With DFT (PBEsol), we obtain for a germanium dopant on an aluminum site (site 2 of 2) in Al2B3N5 (R3m) (1 in 8) (remark: doubtful: the moment doesn't fit the electron count, so bands are partly filled on this k-mesh) a total magnetic moment per cell of 0.610 μ_B and a largest local spin magnetic moment μ_spin of 0.010 μ_B.
With PET-MAD-S 1.6 (machine-learned potential), we obtain for ordered CsSnCl1.5Br1.5 (Amm2) a volume per atom of 36.8 Å^3/atom.
With DFT (PBEsol), we obtain for the (11-20) surface of GaBP2 (P3m1) (5.2 Å film) an electron affinity χ of 5.31 eV.
With DFT (PBE), we obtain for La2SSe2 (P-6m2) a second-order elastic constant C13 of 12.44 GPa, a second-order elastic constant C33 of 109.2 GPa and a second-order elastic constant C44 of 5.72 GPa.
With DFT-LDA, we obtain for a (010)-oriented B33 ZrNi surface (15.0 Å film) (remark: doubtful: it includes the strain energy of another functional's geometry) a specific surface energy of 1.87 J/m^2.
With revPBE+D3(BJ), we obtain for Al3P2As (Imm2) a theoretical lowest direct bandgap of 1.615 eV.
With DFT (PBEsol), we obtain for a neutral vacant aluminum site in 2H delafossite copper aluminum dioxide (32-atom cell) a theoretical largest E_g near the Fermi energy of 1.730 eV and a theoretical energy gap between occupied and unoccupied states of 0.000 eV.
Calculations on a germanium dopant on a phosphorus site in TlInP2S7 (C2) (1 in 6) with DFT (PBE) (remark: doubtful: the moment doesn't fit the electron count, so bands are partly filled on this k-mesh) yield a total magnetic moment per cell of 0.611 μ_B and a largest local spin magnetic moment μ_spin of 0.148 μ_B.
With DFT (PBEsol), we obtain for Be4La2YScO10 (P1) an excess enthalpy over a mechanical mixture of Cc Be2LaYO5 and Cc Be2LaScO5 of 10.39 meV per atom.
With DFT (PBE), we obtain for a (11-20)-oriented ordered Si0.5Ge0.25Sn0.25 surface (P3m1) (4.0 Å film, hydrogen-capped) an E_vac − E_VBM of 5.24 eV.
Calculations on ordered Ge0.5SiSn0.5C (P3m1) with DFT (PBEsol) yield a unit cell dimension a of 3.488 Å, a c-axis length of 8.743 Å, a density of 4.894 g/cm³, an avg. NN distance r_NN of 1.992 Å and a minimum distance between any two atoms of 1.861 Å.
With DFT (PBEsol), we obtain for CsKAgBiI5Br (Imm2) an orientationally averaged effective hole mass (harmonic average) of 0.307 m₀.